DFT results

Crystal & Symmetry & Theory & Atomic volume [Å³ per atom] \\
\hline
Y$_{4}$H$_{5}$ & P$\bar{4}$2m, #111 & DFT-r2SCAN & 16 \\
Na$_{2}$PtF$_{6}$ & P321, #150 & DFT-r2SCAN & 14 \\
Tl$_{2}$HgGaTe$_{5}$ & Imm2, #44 & r²SCAN+rVV10 & 33 \\
HfAuAl & Pnma & DFT-r2SCAN & 18 \\